quartz-type GeO2, tungsten-on-germanium substitution (W_Ge), 1/9 substitution by r2SCAN meta-GGA -> total spin moment per cell 2 μB, highest spin magnetic moment among all atomic sites 0.909 μB
La2NBi(100) slab (space group P4/nmm, no. 129), 4.8 Å thin film by r2SCAN meta-GGA -> avg. NN distance rNN 2.482 Å, z_max − z_min of the slab's atomic positions 2.660 Å, minimum interatomic distance 2.226 Å
Nb4O5 (space group P4_2/nmc, no. 137), titanium-on-niobium substitution (Ti_Nb), 1/16 substitution by TM -> N(E) within ~0.4 eV of EF 0.350 states/eV per atom
Hf2Co4Ga3 (space group C2/m, no. 12) by r2SCAN meta-GGA -> total magnetic moment per atom 0.37 μB/atom
Mg3Cd2Zn3S8 (space group Pm, no. 6), antimony-on-magnesium substitution (Sb_Mg) (site 3 of 3), 1/6 substitution by r2SCAN0 (remark: doubtful) -> calculated largest energy gap near the Fermi level 1.381 eV
IrCu8 (space group I4/mmm, no. 139) by PET-OMAD-S (machine-learned potential) -> volume 11.7 Å^3/atom
Sr2ZnIn2 (space group C2/m), Ga substituting for Zn, 1 in 6 by r2SCAN meta-GGA -> ΔE_sub -0.47 eV
SrInBi2 (space group P4/mmm, no. 123), neutral bismuth vacancy (V_Bi), 32 atoms per supercell, pure elements as reference by PET-OMAD-S (machine-learned potential) -> defect formation energy 0.90 eV
Mn8FeCoPt6 (space group Fmmm, no. 69) by vdW-DF2 (remark: not the ground state) -> N(E) within ~0.4 eV of EF 0.861 states/eV per atom, near-EF spin polarization 12.54 %, highest spin magnetic moment among all atomic sites 3.540 μB
HfTaNb2C4(11-20) slab (space group R3m, no. 160), 4.8 Å thin film by GGA-PBEsol -> surface energy γ 3.72 J/m^2
FrRb2Ag3Sb2 (space group R-3m), neutral Rb-on-Ag antisite, 32-atom cell, from the pure elements by r2SCAN+rVV10 -> defect formation energy 0.86 eV
Hf2MoPtSi2 (space group Pmc21), (010) surface, 15.4 Å film by SCAN+rVV10 -> work function 4.39 eV
MgPd2As(001) slab (space group Pnma, no. 62), 5.6 Å thin film by HSEsol -> N(E) within ~0.2 eV of EF 0.405 states/eV per atom
La3NiIn3Ge2 (space group P-62m, no. 189) by MACE-MPA-0 (machine-learned potential) -> elastic modulus C44 46.09 GPa, νH 0.279, polycrystalline longitudinal sound velocity 3.803 km/s, shear sound speed (polycrystalline) 2.106 km/s, Debye temperature from elastic wave velocities 240.2 K
SnGe2Si4 (space group P1), Sb substituting for Ge (site 3 of 4), 1 in 8 by r2SCAN meta-GGA -> lattice constant a 4.025 Å, lattice parameter b 6.926 Å, c 12.12 Å, average bond length at the dopant site (4 nearest neighbors) 2.677 Å, per-atom volume change ΔV/V0 1.715 %
Zn2SiO5 (space group Cm, no. 8), copper-on-zinc substitution (Cu_Zn), 1/8 substitution by SOGGA -> ΔE_sub 2.41 eV
RhPdAs, (10-10)-cut slab, thickness: approx. 11 Å, indexing: ordered cell, substitution: Cu for outermost Pd by HISS -> calculated electronic band gap 0.00 eV
NbVO5(010) slab (space group P2_1/m, no. 11), 9.2 Å thin film by MACE-MPA-0 (machine-learned potential) -> surface energy γ 0.62 J/m^2
FeRhPdZn(110) slab (space group F-43m, no. 216), 8.4 Å thin film by GGA-PBEsol -> surface energy γ 1.88 J/m^2
MoI3 (space group Pmmn, no. 59), neutral molybdenum antisite on the iodine site (Mo_I) (site 2 of 4), 32-site supercell, μ_Mo at the Mo-rich limit by r2SCAN meta-GGA (remark: doubtful: it includes the strain energy of another functional's geometry) -> defect formation energy 3.60 eV
ordered MgS0.5Te0.5 (space group R3m, no. 160), neutral magnesium vacancy (V_Mg) (next to 3 S and 1 Te), 64 atoms per supercell by r2SCAN meta-GGA -> mean outward NN displacement Δr around the defect 0.158 Å, maximum host-atom displacement 0.326 Å
ordered PdSe0.5S1.5(100) slab (space group P2_1, no. 4), 17.3 Å thin film by rev-vdW-DF2 -> N(E) within ~0.2 eV of EF 0.294 states/eV per atom
IrNiSn4(101) slab (space group P4/mmm, no. 123), 10.9 Å thin film by vdW-DF-C09 (remark: doubtful: it includes the strain energy of another functional's geometry) -> surface energy γ 0.95 J/m^2
Ta5Ru(100) slab (space group C2/m, no. 12), 4.8 Å thin film by r2SCAN meta-GGA -> avg. NN distance rNN 2.658 Å, z_max − z_min of the slab's atomic positions 2.776 Å, minimum interatomic distance 2.645 Å